Crystal & Space group & System & Method & Remark & Result \\
\hline
H2 La1 Os1 Si1 & P6_3/mmc & - & DFT (PBEsol) & - & V/N 13.4 Å3/atom \\
Ba2 N3 P1 & Cmcm & - & HSE06 hybrid DFT & - & calculated VBM–CBM gap 2.61 eV \\
Ir3 Pb7 & Im-3m & treated as non-magnetic & r2SCAN meta-GGA & - & bulk modulus B 91 GPa \\
Ba3SrC6 & Cm & - & r2SCAN+rVV10 & - & mass density 4.62 g cm⁻³; formation energy with respect to competing phases -3 meV/atom; cohesive energy 5.65 eV/atom \\
(As2H4)(H2S)6(As4S4)4 & P-1 & - & DD-RSH-CAM with spin-orbit coupling & - & calculated DD-RSH-CAM direct–fundamental gap difference E_g,dir − E_g 0.00 eV \\
In1 S7 Sc6 Se2 & C2/m & - & r2SCAN meta-GGA & - & E_f -1.94 eV/atom \\
MgPt2Sn3 & P42/mcm & (111) surface, slab: large & BEEF-vdW, on RPBE's structures & - & O adsorption energy (BEEF-vdW) 0.21 eV; ΔE_CO* (BEEF-vdW) -0.74 eV; ΔE_O* − ΔE_CO* (BEEF-vdW) 0.95 eV \\
Cs2AgBiBr6 & Fm-3m & neutral Br vacancy, Br-rich & r2SCAN+rVV10 & - & ΔE_f 2.49 eV \\
Ba1 Mn2 Sb2 (105) & I4/mmm & - & r2SCAN+rVV10 & - & surface formation energy 0.68 J/m² \\
Cs1 La1 O7 Ta2 & P4/mmm & - & r2SCAN meta-GGA & - & mass density 7.14 g cm⁻³; formation energy with respect to competing phases 6 meV/atom; cohesive energy 6.86 eV/atom \\
F4 Pr1 Rb1 & Pnma & - & HSE06 hybrid DFT & 4f levels left out & calculated smallest valence-to-conduction band separation at the same k-point 9.33 eV \\
Bi2 La4 Te3 & P-3m1 & - & r2SCAN+D4 & - & net magnetic moment μ 0.00 μB per atom \\
Br1 Nd1 O1 & P4/nmm & - & r2SCAN+rVV10 & - & mass density 6.52 g cm⁻³; formation energy with respect to competing phases -156 meV/atom \\
ordered Mg0.5Cd0.5Se0.5S0.5 & P3m1 & - & r2SCAN+rVV10 & - & net magnetic moment μ 0.00 μB per atom \\
Ba3 Bi3 O8 & P-1 & - & r2SCAN+U & - & mass density 7.82 g cm⁻³; formation energy with respect to competing phases 33 meV/atom \\
Ag1 Cu2 O4 V1 & C2/c & - & HSE06 hybrid DFT & - & calculated smallest valence-to-conduction band separation at the same k-point 1.88 eV; calculated E_gap with SO coupling 1.84 eV \\
Ti3TaC3N & Pm-3m & - & r2SCAN meta-GGA & - & E_f -1.21 eV/atom \\
Ga1 Li1 S8 Se2 Zn8 & P2_1 & - & r2SCAN meta-GGA & - & bulk modulus B 68 GPa \\
ordered Hg0.8Cd0.2Te (11-21) & P3m1 & - & r2SCAN+rVV10 & - & surface formation energy 0.27 J/m² \\
Li4 Ni9 O11 & R-3m & - & r2SCAN+U+rVV10 & - & bulk modulus B 143 GPa \\
Hf1 N2 (0001) & R-3m & - & r2SCAN meta-GGA & - & surface formation energy 0.84 J/m² \\
Ga14 Mg1 N16 Tc1 & Cm & - & r2SCAN meta-GGA & - & V/N 11.6 Å3/atom \\
B4 Cr1 La1 (110) & Pbam & - & r2SCAN meta-GGA & - & E_vac − E_F 2.59 eV \\
Cl2 Cs1 F3 Si1 & C2 & - & r2SCAN+rVV10 & - & V/N 21.8 Å3/atom \\
Mg1 Ni1 O7 P2 & C2 & - & r2SCAN+U & - & bulk modulus B 140 GPa \\
Ba4 Bi4 Hf1 K4 O24 Sn3 & Fmmm & - & HSE06 hybrid DFT & - & calculated VBM–CBM gap 0.73 eV \\
Br2 Mg1 O2 Sr2 & I4/mmm & - & r2SCAN+rVV10 & - & shear modulus 36 GPa; Young's modulus E 87 GPa \\
Co1 Cu1 Hf3 In1 Ir1 Sb2 (10-13) & P3m1 & treated as non-magnetic & r2SCAN meta-GGA & may be polar & surface formation energy 1.85 J/m² \\
F48 Pb1 Sn8 Ti7 & Fm-3m & - & r2SCAN meta-GGA & - & mass density 3.19 g cm⁻³; formation energy with respect to competing phases 104 meV/atom; cohesive energy 4.66 eV/atom \\
Ga1 Ni4 Si7 & P-43m & - & r2SCAN meta-GGA & - & V/N 13.2 Å3/atom \\
Ba3 Br1 Rb1 Te3 & P4/mmm & - & r2SCAN+rVV10 & - & V/N 42.6 Å3/atom \\
Nb1 O20 V7 & P1 & - & r2SCAN meta-GGA & - & net magnetic moment μ 0.00 μB per atom \\